Computed values

Crystal & Symmetry & Case & Method & Remark & Result \\
\hline
Co$_2$PtNi$_2$Al$_5$ & P4mm & neutral Pt$_{\mathrm{Co}}$ (site 2 of 2), 40 atoms per supercell & DFT-r2SCAN & doubtful & net spin moment of the cell 3.553 μB \\
DyAlO3 & Pnma & (001) surface, 5.2 Å film & PBEsol+SOC & - & surface energy 1.41 J/m2 \\
YTi$_2$Co$_3$ & P4/mmm & (1 1 0) surface plane, 4.2-Å-thick slab & DFT-HSE06 & - & density of states within about 0.2 eV of the Fermi level 0.782 states/eV per atom \\
Sr$_2$PtAl & R3m & - & optB88-vdW & - & computed band gap 0.00 eV \\
kesterite-type CZTS & - & Ti$_{\mathrm{Zn}}$, 1-in-5 replacement & DFT-HSE06 & - & computed widest gap near the Fermi level 1.235 eV; computed gap between filled and empty levels 0.168 eV \\
TiNi$_4$ & I4/m & - & SevenNet-l3i5 (machine-learned potential) & - & elastic constant C44 96.32 GPa; Poisson's ratio (Hill average) 0.357; longitudinal speed of sound in a polycrystal 5.886 km/s; transverse speed of sound in a polycrystal 2.775 km/s; elastic Debye temperature 412.0 K \\
BaMgO2 & Pnma & (001) surface, 18.0 Å film & DFT-PBEsol & - & electron affinity 2.02 eV \\
NbOBr2 & C2 & sheet, 2 layers & HSE06+D3 & - & ionization energy 6.38 eV \\